First-principles data

gaseous MnH(CO)3, name: tricarbonylhydridomanganese | r2SCAN-D4//ωB97X-D3(BJ) (remark: a ground state's spin is unsure) | ΔE_elec(singlet − triplet) 0.09 eV | ΔE_elec (quintet − triplet) 0.66 eV
gaseous MoCl5(OMe2)⁻, triplet, anion of: pentachloro(dimethyl ether)molybdenum | ωB97M-V//ωB97X-D3(BJ) (remark: the singlet is spin-contaminated, so the true gap is probably about twice this) | ΔE_elec(singlet − triplet) 0.35 eV